First-principles data

At the r2SCAN level, Au₆Pd₅Sc [Immm] shows a cell volume per atom of 16.4 Å³ per atom.

At the r2SCAN+rVV10 level, MnGeON [P4/nmm] shows a cell volume per atom of 13.6 Å³ per atom.

At the r2SCAN level, K₃TeF₇ [Cm] shows a cell volume per atom of 18.7 Å³ per atom.

At the r2SCAN+U level, Ra₂CmMoO₆ [I4/mmm] shows a cell volume per atom of 16.0 Å³ per atom.